ωB97X-D3(BJ) predicts that gas-phase ligand exchange between HfCl$_4$ and Ga(CH$_3$)$_3$ to form Hf(CH$_3$)Cl$_3$ and Ga(CH$_3$)$_2$Cl has a molar reaction entropy Δ$_r$S at T = 298 K and p = 1 bar of 18.3 J/(mol K) and a vibrational zero-point term in Δ$_r$H of -1.3 kJ mol⁻¹.